Computed values

ordered Ge$_{0.4375}$Si$_{0.5625}$ (10$\bar{4}$) (space group P1, no. 1), outermost layer Ge$_3$Si$_5$, subsurface Ge$_4$Si$_4$
functional: r2SCAN
E$_{vac}$ − E$_F$: 4.76 eV